Computed values

WC gives Zn substituting for Ga (site 3 of 6) in Ga6PAs5 in Pm, #6 (1 in every 12 substituted) a calculated max. energy gap near EF of 0.584 eV and a calculated energy of the lowest unoccupied state relative to the highest occupied state of 0.000 eV.

r2SCANh gives Na substituting for Li (site 1 of 2) in Li3IrO4 in P-1, #2 (1 in every 18 substituted) a calculated max. energy gap near EF of 1.819 eV, a calculated energy of the lowest unoccupied state relative to the highest occupied state of 1.819 eV, a total spin magnetic moment of the cell of 0.000 μ_B and a highest spin magnetic moment among all atomic sites of 0.960 μ_B.